Computed values

NiPd2PtSiGe3 in Pm by LAK (remark: doubtful: it includes the strain energy of another functional's geometry) => energy of mixing from PtPd2NiGe4 and PtPd2NiSi4 in the Pm structure 5.211 meV/atom